Calculated properties

Within PBEsol on HSE06 geometries, a S-on-N substitution paired with a S-on-N substitution (S_N–S_N) in wurtzite AlN (charge -1, spin 1/2, about Cs symmetry, nucleus: S with 4 Al at 2.21 to 2.25 Å, part of the defect, 2.25 Å from the atom with the most spin) is found to have a C_Q(³³S) of 2.89 MHz and a Voronoi spin population of the atom of 0.003 electrons.